DFT results

Formula & Space group & System & Theory & Remark & Result \\
\hline
O$_{6}$PbTi$_{2}$ & C2/m, no. 12 & - & py-sc-fermi, on r²SCAN's energies with HSE06's band edges & or less & base-10 logarithm of the hole carrier concentration per cubic centimeter at 300 K 0.00 \\
O$_{6}$Sn$_{2}$Ti & P4$_{2}$/mnm, no. 136 & put: acceptor, on: cation, density: saturated, kelvin: 300, level: hse06 & the equilibrium of acceptors and holes (r²SCAN, with HSE06's dopant levels and band edges) & - & base-10 logarithm of the hole carrier concentration per cubic centimeter at 300 K 5.2; log10 of the dissolved acceptor concentration in cm⁻³ 17.8; Fermi energy E$_{F}$ above the valence band maximum at 300 K 0.87 eV \\